{"compound": "rock-salt HfC", "method": "revPBE", "bulk modulus [GPa]": 227, "experiment": "bulk modulus 243 GPa (rock salt, single crystal, from measured single-crystal elastic constants)"}
{"compound": "Ag2MoI4O14", "space_group": "C2/c", "method": "B3LYP", "calculated smallest direct gap [eV]": 3.83}